DFT results

HSE06 on r2SCAN+rVV10 geometries run on layered hexagonal AlN alloyed with Ca and Ti (8.33% and 8.33% of the cation sublattice, respectively), flat layers imposed, wz (0001) in-plane lattice, ε∥ = 0%, 1 SQS, Al40Ca4Ti4N48 (remark: not checked against measurements) finished: highest occupied eigenvalue with the wurtzite film's set to zero (anion alignment) = 0.87 eV, ΔEc (conduction-band edge minus that of the wurtzite film, anion-referenced) = 0.06 eV
HSE06 on r2SCAN+rVV10 geometries run on layered hexagonal AlN alloyed with Zn and Si (16.7% and 16.7% of the cation sublattice, respectively), flat layers imposed, wz (0001) in-plane lattice, ε∥ = +2%, 1 SQS, Al32Zn8Si8N48 (remark: not checked against measurements) finished: highest occupied eigenvalue with the wurtzite film's set to zero (anion alignment) = 0.77 eV, ΔEc (conduction-band edge minus that of the wurtzite film, anion-referenced) = 0.67 eV
HSE06 on r2SCAN+rVV10 geometries run on layered hexagonal AlN alloyed with Mg and Ti (16.7% and 16.7% of the cation sublattice, respectively), flat layers imposed, wz (0001) in-plane lattice, ε∥ = +3%, 1 SQS, Al32Mg8Ti8N48 (remark: not checked against measurements) finished: highest occupied eigenvalue with the wurtzite film's set to zero (anion alignment) = 0.58 eV, ΔEc (conduction-band edge minus that of the wurtzite film, anion-referenced) = -0.57 eV
HSE06 on r2SCAN+rVV10 geometries run on layered hexagonal AlN alloyed with Ca and Hf (16.7% and 16.7% of the cation sublattice, respectively), flat layers imposed, wz (0001) in-plane lattice, ε∥ = -2%, 1 SQS, Al32Ca8Hf8N48 (remark: not checked against measurements) finished: highest occupied eigenvalue with the wurtzite film's set to zero (anion alignment) = 0.17 eV, ΔEc (conduction-band edge minus that of the wurtzite film, anion-referenced) = -0.18 eV